Calculated properties

CoNiSi in Pnma, No. 62, molybdenum on the cobalt site, x_Mo = 25% by DFT (LDA) → density of states within about 0.4 eV of the Fermi level 0.964 states/eV per atom, spin polarisation near the Fermi level -13.95 %, net spin moment of the cell 1.418 μB, largest spin moment on one atom 0.547 μB
Ta5VSn2 in P-4m2, Hf substituting for V, 1 in 4 by DFT (r2SCAN) → density of states within about 0.4 eV of the Fermi level 0.980 states/eV per atom
NbVMo8Si6 in C2, neutral Si vacancy (next to 8 Mo and 2 Si), 32-atom cell by DFT (r2SCAN) → density of states within about 0.4 eV of the Fermi level 0.636 states/eV per atom
Ti2Mo3 in R-3m by hybrid DFT (HSE06) → density of states within about 0.4 eV of the Fermi level 0.811 states/eV per atom